## Al4NbLu [F-43m]
MACE-MPA-0 (machine-learned potential) results
minimum optical phonon frequency ω_min at the Γ point (imaginary modes negative): 101.4 1/cm

## Zn3PbSeTe3 [Pmm2], at the lattice parameters of PbCd3SeTe3
PBEsol results
static εr: 15.2

## AlCuNiTi [P6_3mc]
PET-OMat-S (machine-learned potential) results
remark: without LO-TO splitting
highest phonon wavenumber at q = 0 (without LO–TO splitting): 357 1/cm

## monoclinic BiBa2SbO6, +2% [100] uniaxial strain
PBEsol results
energy difference ΔE with respect to the unstrained lattice: 3.016 meV per atom
axial stress under uniaxial loading (tensile positive): 3.083 GPa

## Ga2TeS [P-3m1], +6.75% shear strain between [1-100] and [0001]
r2SCAN+D3(BJ) results
energy difference ΔE with respect to the unstrained lattice: 2.731 meV per atom
shear stress: 0.097 GPa

## Al4Te3SeAt4 [P1], at p = 1 GPa
HSE06+D3 results
cell parameter a: 8.031 angstrom
b-axis lattice constant: 8.127 angstrom
unit-cell parameter c: 8.397 angstrom
crystal density: 5.598 g cm⁻³
⟨dNN⟩: 2.551 angstrom
distance from aluminum to the closest atom in its first coordination shell: 2.456 angstrom

## AlGaTeS [P3m1], -2.4% biaxial (0001) strain at constant perpendicular cell length
r2SCAN+rVV10 results
energy difference ΔE with respect to the unstrained lattice: 12.18 meV per atom
mean in-plane normal stress in the tension-positive convention: -3.256 GPa

## Li2GeSe3 [Cc]
MACE-MPA-0 (machine-learned potential) results
V/N: 24.6 Å³/atom

## GaInSTe [P-3m1], -0.5% (0001) biaxial strain
PET-MAD-S 1.6+D3(BJ) (machine-learned potential) results
energy difference ΔE with respect to the unstrained lattice: 0.345 meV per atom
mean in-plane normal stress in the tension-positive convention: -0.400 GPa

## GaWHfC [P-3m1]
AM05 results
formation energy per atom: -0.41 eV atom⁻¹

## IrLu [P6_3/mmc], -2.4% [0001] uniaxial strain
HSE12s results
N(E) within ~0.2 eV of EF: 0.567 states/eV per atom
mean magnitude of the group velocity on the Fermi surface: 3.649 10⁵ m/s
axial stress under uniaxial loading (tensile positive): -2.197 GPa

## Cd3ZnMg2O6 [P1]
r2SCAN results
largest normal-mode wavenumber at the simulation cell's Brillouin-zone center: 561.3 1/cm
energy of mixing ΔE_mix (reference states: MgZn2O3 and MgCd2O3, both in space group Cc): 11.19 meV per atom

## ScTa5 [Cmmm], on the lattice of ScMo5
PBEsol results
calculated electronic band gap: 0.00 eV

## Ge3S5Se [Cm], +2% (001) biaxial strain
r2SCAN+rVV10 results
V/N: 20.9 Å³/atom

## CaSrF4 [I4_1/amd]
HSE06 results
minimum optical phonon frequency ω_min at the Γ point (imaginary modes negative): 99.24 1/cm

## CdZn2S2Se [C222]
PET-MAD-S 1.6 (machine-learned potential) results
V/N: 20.2 Å³/atom